1. [In(OH)$_4$]- in aqueous media, T-4 geometry, singlet spin state: ωB97M-V/SMD//B3LYP-D4 with no outer waters lowest Wiberg bond order from In to hydroxide 0.54, highest Wiberg bond order from In to hydroxide 0.55